Within DFT-r2SCAN, In2Ga3B3N8 [Pm] is found to have a volume of 10 Å³/atom.

PbMgSSe [P3m1] was studied in DFT (LDA) (remark: doubtful: it includes the strain energy of another functional's geometry), where its energy of formation equals -0.8 eV/atom.